Simulation summary

| Crystal | Case | Functional | Remark | Quadrupolar coupling constant CQ of ¹¹⁵In [MHz] |
|---|---|---|---|---|
| c-In2O3 | Al replacing In neighboring Zn replacing In (Al_In–Zn_In), charge 0, spin 1/2, on the In site with 6 O at a mean 2.18 Å and the In site with 6 O at a mean 2.19 Å, about C1 symmetry, nucleus: In with 6 O at 2.13 to 2.27 Å, 4.89 Å from the atom with the most spin | DD-PBE0 on HSE06 geometries | a lower, rearranged state exists; the sign means little, as η is near 1 | -96.5 |